## Hf₂ZrCo₃ (P4/mmm)
DFT (PBEsol) results
remark: doubtful
elastic constant C33: 215.5 GPa
largest on-site spin moment: 0.611 Bohr magnetons

## CaRuB (P4/nmm)
DFT (PBEsol) results
elastic constant C33: 38.83 GPa
elastic constant C44: 10.35 GPa
Poisson's ratio ν_H in the Hill approximation: 0.216

## Sc₂Rh₃Ga (P3̄m1)
DFT (PBEsol) results
elastic constant C33: 271.7 GPa
elastic constant C44: 75.68 GPa
Poisson's ratio ν_H in the Hill approximation: 0.311
polycrystalline P-wave velocity: 5.622 km s⁻¹
transverse elastic wave velocity in the polycrystal: 2.945 km s⁻¹
θ_D from the mean sound velocity: 397.0 K

## Ta2NbCo9 (R-3m)
DFT (r2SCAN) results
elastic constant C33: 507.0 GPa
elastic constant C44: 125.0 GPa
Poisson's ratio ν_H in the Hill approximation: 0.277
polycrystalline P-wave velocity: 6.250 km s⁻¹
transverse elastic wave velocity in the polycrystal: 3.470 km s⁻¹
θ_D from the mean sound velocity: 507.5 K